[r2SCAN meta-GGA] HgSrBa [I4mm, tetragonal]: theoretical density = 5.60 g cm⁻³, cohesive energy of the solid = 1.85 eV per atom
[r2SCAN+rVV10] Cu2Ba2I [P-6m2, hexagonal]: theoretical density = 5.50 g cm⁻³, signed distance to the hull of all other phases (positive above) = -36 meV per atom, cohesive energy of the solid = 3.51 eV per atom, density of states at the Fermi level = 0.74 per eV per atom
[r2SCAN meta-GGA] LaNiRh2B2 [Cmmm]: theoretical density = 9.07 g cm⁻³, signed distance to the hull of all other phases (positive above) = 57 meV per atom, cohesive energy of the solid = 5.92 eV per atom, density of states at the Fermi level = 0.32 per eV per atom
[r2SCAN+rVV10] MgF2 [C2/m, monoclinic]: theoretical density = 2.72 g cm⁻³, signed distance to the hull of all other phases (positive above) = 47 meV per atom, cohesive energy of the solid = 5.02 eV per atom, density of states at the Fermi level = 0.00 per eV per atom [lab value: MgF2 (P42/mnm): cohesive energy = 363.7 kcal/mol, or 5.257 eV per atom (298 K); MgF2 (tetragonal, P42/mnm): density = 3.177 g/cm³ (single crystal, 298 K)]